DFT results

At the DFT-r2SCAN level, a sheet of WMoSe4 (space group C2/m) (2 layers) shows an electron affinity of 3.91 eV.
At the DFT-PBEsol level, the scheelite-type zirconium germanate (001) surface (7.9 Å thick film) shows an electron affinity of 3.60 eV.
According to DFT-PBE, the silicon (001) surface (space group C2/m) (film thickness: 17.4 Å, termination: H) has an electron affinity of 4.08 eV.
According to HSE06@PBE, the ordered PbSe0.5Te0.5 (110) surface (space group P4mm) (12.7 Å thick film) has an electron affinity of 3.56 eV.